Task: estimate the DFT (r2SCAN) result for a vacancy of N next to interstitial H in wurtzite AlN (space group P63mc) (charge 0) (remark: such values missed their lab check).
Answer: initial-state ΔE_B(N 1s) w.r.t. perfect crystal (avg. of 2 atoms at r = 2.6 Å from defect center, lower-valued of 2 site types at this r) -0.22 eV, initial-state N 1s core-level binding energy shift relative to the pristine crystal, averaged over 2 atoms at 2.6 Å from the defect center (higher value of 2 inequivalent site types at that distance) -0.07 eV, N 1s initial-state CLS (binding-energy scale, perfect-crystal reference) of one atom at a distance of 3.2 Å from the defect centre 0.20 eV, initial-state N 1s core-level binding-energy shift relative to the perfect crystal, averaged over 2 atoms 3.3 Å from the defect center 0.16 eV and N 1s initial-state CLS (binding-energy scale, perfect-crystal reference) of one atom at a distance of 3.5 Å from the defect centre -0.02 eV

Q: What does DFT (r2SCAN) give for a N-site vacancy (V_N) in zinc-blende BN (charge -1) (remark: such values missed their lab check)?
A: The initial-state N 1s core-level binding-energy shift relative to the perfect crystal, averaged over 4 atoms 2.5 Å from the defect center is -0.74 eV and the initial-state N 1s core-level binding-energy shift relative to the perfect crystal, averaged over 8 atoms 2.6 Å from the defect center is -0.78 eV.

Task: estimate the DFT (r2SCAN) result for a pair made of C at the N position and an O-site vacancy (C_N–V_O) in Si2N2O (space group Cmc2_1) (charge -1) (remark: such values missed their lab check).
Answer: N 1s initial-state CLS (binding-energy scale, perfect-crystal reference) of one atom at a distance of 2.4 Å from the defect centre -0.72 eV, N 1s initial-state CLS (binding-energy scale, perfect-crystal reference) of one atom at a distance of 2.5 Å from the defect centre -0.70 eV, N 1s initial-state CLS (binding-energy scale, perfect-crystal reference) of one atom at a distance of 3.0 Å from the defect centre -0.86 eV, N 1s initial-state CLS (binding-energy scale, perfect-crystal reference) of one atom at a distance of 3.2 Å from the defect centre -0.88 eV, N 1s initial-state CLS (binding-energy scale, perfect-crystal reference) of one atom at a distance of 3.4 Å from the defect centre -0.91 eV and N 1s binding energy shift from the defect-free crystal in the initial-state approximation, for one atom 3.5 Å from the defect centre (lower value of 2 site types at this distance) -0.90 eV

Task: estimate the DFT (r2SCAN) result for a pair made of O at the N position and O at an interstitial site (O_N–O_i) in β-Si3N4 (space group P6_3/m) (charge -1, on the N site with 3 Si at 1.73 Å) (remark: such values missed their lab check).
Answer: N 1s initial-state CLS (binding-energy scale, perfect-crystal reference) of one atom at a distance of 1.6 Å from the defect centre -0.50 eV, initial-state N 1s core-level binding-energy shift relative to the perfect crystal, averaged over 2 atoms 1.7 Å from the defect center -0.66 eV, N 1s initial-state CLS (binding-energy scale, perfect-crystal reference) of one atom at a distance of 3.1 Å from the defect centre -0.78 eV, initial-state ΔE_B(N 1s) w.r.t. perfect crystal (avg. of 2 atoms at r = 4.6 Å from defect center, lower-valued of 2 site types at this r) -0.69 eV, initial-state N 1s core-level binding energy shift relative to the pristine crystal for an atom 4.6 Å from the defect center (higher value of 2 inequivalent site types at that distance) -0.54 eV and initial-state N 1s core-level binding-energy shift relative to the perfect crystal, averaged over 2 atoms 4.7 Å from the defect center -0.36 eV

Q: What does DFT (r2SCAN) give for a pair made of Ge at the Ga position and F at an interstitial site (Ge_Ga–F_i) in wurtzite GaN (charge 0) (remark: such values missed their lab check)?
A: The initial-state ΔE_B(N 1s) w.r.t. perfect crystal (avg. of 2 atoms at r = 1.9 Å from defect center, lower-valued of 2 site types at this r) is 0.15 eV, the initial-state N 1s core-level binding energy shift relative to the pristine crystal for an atom 1.9 Å from the defect center (higher value of 2 inequivalent site types at that distance) is 0.21 eV, the N 1s initial-state CLS (binding-energy scale, perfect-crystal reference) of one atom at a distance of 2.9 Å from the defect centre is 0.48 eV, the N 1s binding energy shift from the defect-free crystal in the initial-state approximation, for one atom 3.0 Å from the defect centre (lower value of 2 site types at this distance) is -0.40 eV and the initial-state N 1s core-level binding energy shift relative to the pristine crystal, averaged over 2 atoms at 3.0 Å from the defect center (higher value of 2 inequivalent site types at that distance) is -0.33 eV.